Simulation summary

Formula & Space group & Case & Method & Remark & Result \\
\hline
the gas-phase dissociative electron attachment e⁻ + Co(CO)(NO)(py) → Co(CO)(py)⁻ + NO & - & py: pyridine & ωB97M-V//ωB97X-D3(BJ) & not checked against measurements; spin-contaminated; a ground state's spin is unsure & E_th (thermochemical, 0 K) 0.90 eV \\
reaction Ru(tmm)(CO)3* + O* → Ru(CO)3* + CH2C(CH2)CH2O* on Ru(10-15) precovered with 8.9 O per nm² & - & 1.69 nm² cell, tmm: trimethylenemethane & harmonic transition-state theory on r²SCAN+rVV10//rev-vdW-DF2 & the same calculation in rev-vdW-DF2 missed its lab check on clean surfaces' barriers; the layer rearranges into a higher form than its reference, and a lower one may exist; an adsorbed state may be short-lived; the layer rearranges into a lower form than its reference; the layer has a lower arrangement that the search missed; the barrier may be far too high, as the path may not begin at the reactant's lowest pose; the search may have missed a lower arrangement of the layer; the barrier may be too low, as DFT didn't follow the whole path; DFT didn't follow the whole path; may be too fast, as any rise to the separated fragments isn't counted & lg(k_f/s⁻¹) at 200 °C, site-normalised, unit coverages -11.1; lg(k_f/s⁻¹) at 300 °C, site-normalised, unit coverages -6.8; lg(k_f/s⁻¹) at 400 °C, site-normalised, unit coverages -3.7 \\
F-43m phase of BAs with Si-for-B substitution at 6.25% of the B positions (doping level 2.3×10²¹ cm⁻³) & - & periodic array of neutral dopants, at the undoped r2SCAN lattice, no spin-orbit coupling & LAK on r²SCAN geometries & the same calculation in HSE06 missed its lab check & computed energy gap change due to doping, between the band edges of host character -0.122 eV \\
C interstitial (C_i) near the interface, nitrided SiO2 on 4H-SiC polar faces & - & 2.2 Å into the amorphous SiO2 from interface 2, the C face, (000-1), of 4H-SiC against nitrided SiO2, bonded to 1 O + 1 Si at charge +2, bonded to 1 O + 2 Si at charge -2, Fermi level at the VBM of 4H-SiC, against graphite & HISS & one site in one model; includes a wider rearrangement of the stack; not converged with the cell's size; not checked against measurements & E_form(q = +2) 1.87 eV \\
OH on GaN(0001) with 75% of the top-layer Ga atoms bonded to H & - & coverage 0.95 per nm², intact & r²SCAN+rVV10 & a self-trapped state could be lower; the gap nearly closes, so it's sensitive to the cell and method; the slab has an unscreened polarization field; at best metastable, as a reacted form is lower in r2SCAN+rVV10; a bond of the surface opens & Bader charge on the adsorbate (net, positive for electron loss) -0.64 e; vacuum level shift ΔE_vac due to adsorption 0.23 eV; absolute value of the Hirshfeld magnetic moment on the adsorbate 0.03 μB \\
ordered Hf0.5Zr0.5O2 & Pc & W(Hf)–H(i), net spin 0 μB at charge +3 and 1 μB at charge +2 & HSE06 hybrid DFT & the pair isn't bound at some charges; the host also self-traps holes; such values missed their lab check & full width at half maximum of the emission band at 0 K for hole capture at charge +2 0.52 eV \\
rhodium aluminide (RhAl) & Pm-3m & Mg(Al) center, rich limits set by the pure elements or spontaneous vacancies, ignoring other compounds & r2SCAN meta-GGA & not checked against measurements & defect formation energy of dissolved Mg, Rh-rich chemical potentials, bulk Mg reference -1.58 eV; defect formation energy of dissolved Mg, Al-rich chemical potentials, bulk Mg reference 0.20 eV \\
gaseous MnI(CO)4 & - & name: tetracarbonyliodomanganese & binary-encounter-Bethe (BEB) theory on G0W0 levels//ωB97X-D3(BJ) & not checked against measurements & total EI cross section (10 eV) 0.443 Å²; total EI cross section (12 eV) 1.69 Å²; total EI cross section (15 eV) 3.42 Å²; total EI cross section (20 eV) 6.88 Å²; total EI cross section (30 eV) 13.0 Å²; total EI cross section (50 eV) 18.5 Å² \\
Ta2AlC & P6_3/mmc & N(i) center, most stable site, N next to 3 Al and 2 Ta & r2SCAN meta-GGA & - & shortest N-Al interatomic distance 1.93 Å; shortest N-Ta interatomic distance 2.12 Å; N offset from the nearest ideal Al position 1.78 Å \\
gas-phase dissociative ionization e⁻ + SnMe(NMe2)2 → SnMe(NMe2) + NMe2⁺ (rearranged) + 2 e⁻ & - & - & ωB97M-V//ωB97X-D3(BJ) & not checked against measurements & E_th (thermochemical, 0 K) 6.77 eV \\
α-Al2O3 & R-3c & interstitial W, charge +2, spin 1, about S6 symmetry, nucleus: W with 6 O at 2.08 Å and 2 Al at 2.31 Å, part of the defect and with the most spin & HSE06 hybrid DFT & transition-metal guests' couplings missed their lab check; much of the isotropic part may be the PAW potential's error; the PAW potential made test molecules' isotropic parts too large; the orbital term is left out, and may be large; the isotropic part lacks core polarization; in a test radical the isotropic part was over 25% off the all-electron value & ¹⁸³W A-tensor principal component with the smallest absolute value -190 MHz; ¹⁸³W hyperfine tensor principal value of intermediate magnitude -190 MHz; largest-magnitude principal value of the ¹⁸³W hyperfine tensor -220 MHz \\
cubic Y2O3 & Ia-3 & Zr on Y's site next to interstitial O, charge 0, spin 1/2, on the Y site with 6 O at a mean 2.28 Å, about C1 symmetry, nucleus: O with 4 Y at 2.23 to 2.32 Å, 2.82 Å from the atom with the most spin & HSE06 hybrid DFT & this charge is never the stable one & principal component of A(¹⁷O) with the smallest absolute value -0.85 MHz; ¹⁷O principal hyperfine coupling constant (middle by magnitude) -0.90 MHz; oxygen-17 hyperfine interaction tensor eigenvalue farthest from zero -14.7 MHz; core-polarization contribution to the ¹⁷O isotropic hyperfine coupling constant 3.72 MHz \\
amorphous In-Zn mixed oxide with a molar In-to-Zn ratio of 1:3 & - & O atom (neighbours Zn at 1.90 Å (which has 4 O), Zn at 1.91 Å (4 O), Zn at 1.96 Å (4 O), In at 2.17 Å (6 O)), defect-free, quenched sample 5 & r2SCAN meta-GGA & not checked against measurements; a learned potential made the glass & initial-state contribution to the O 1s binding energy shift from the average over O atoms in the defect-free film 0.37 eV \\
B_i point defect near the interface of a-Al2O3 on a-InGa3Zn2O8 & - & 1.4 Å into the amorphous InGa3Zn2O8 from interface 2, bonded to 4 O at charge +3, bonded to 1 Ga + 2 O at charge +1, Fermi level at the VBM of amorphous InGa3Zn2O8, against α-rhombohedral B & HISS & one site in one model; includes a wider rearrangement of the stack; not converged with the cell's size; an unsure charge correction; its depth differs with its charge; not checked against measurements & E_form(q = +3) -12.53 eV \\
Mo2C & Pbcn & Ge migration by the vacancy mechanism, on Mo's site, paired with a vacancy of Mo, axes a < c < b & r2SCAN meta-GGA & this method missed its lab check & diffusion activation energy at constant vacancy concentration 2.29 eV \\
gaseous Mo(O2CH)2 & - & name: bis(formato)molybdenum & G0W0@ωB97X-D3(BJ)//ωB97X-D3(BJ) & not checked against measurements & binding energy of occupied level 13, counted from the highest, with levels of like energy grouped 17.4 eV; binding energy of occupied level 14, counted from the highest, with levels of like energy grouped 20.7 eV; binding energy of occupied level 15, counted from the highest, with levels of like energy grouped 30.9 eV; binding energy of occupied level 16, counted from the highest, with levels of like energy grouped 33.9 eV \\